monoclinic Ca₂(O₂)Br₃ (C2/m) by r2SCAN+rVV10 => O quadrupolar coupling constant CQ (absolute value) 13.7 MHz, max. NQR freq. (O) 3.67 MHz